Simulation summary

LDA predicts that a (100) film of NbNiAs (about 9 Å thick, with Ge for the outermost As) has a density of states within about 0.2 eV of the Fermi level of 0.582 states/eV per atom.
r2SCAN gives Zn-site Ag in tetragonal ordered Hg0.8Zn0.2Se (I-4m2) (on 1 of 5 sublattice sites) (remark: doubtful) a net spin moment of the cell of 0.499 μB and a largest spin moment on one atom of 0.066 μB.
HSE06 predicts that a (11-20)-oriented hexagonal CaVB4 surface (P6/mmm) (9.1 Å slab) has a work function of 3.32 eV.
PBEsol predicts that the (110) surface of Co2Ge3O8 (C2/m) (14.7 Å film) has an ionization potential of 5.55 eV.
r2SCAN+rVV10 predicts that the neutral O interstitial in orthorhombic Co5Ge (Cmmm) (36-atom simulation cell, Co-rich chemical potentials) (remark: doubtful: it includes the strain energy of another functional's geometry) has a formation energy of 0.48 eV.
r2SCAN+D3(BJ) gives a nanosheet of monoclinic WMo2Se6 (Cm) (layer number N = 1) a cleavage energy of 0.44 J/m².
HSE06+D3(BJ) predicts that a nanosheet of monoclinic TaSnS4 (C2/m) (3L) has a density of states within about 0.2 eV of the Fermi level of 0.325 states/eV per atom.
r2SCAN predicts that the (110) surface of Mo2RhNi (Pmmm) (8.8 Å film) has a mean distance to the nearest neighbour of 2.572 Å, a distance between the film's outermost nuclei of 6.588 Å and a shortest distance between two atoms of 2.543 Å.